With r2SCAN with spin-orbit coupling, we obtain for HfMoC2 (space group R3m, No. 160) a momentum-space distance between the Weyl points closest to the Fermi energy, calculated with r2SCAN of 0.00 Å⁻¹.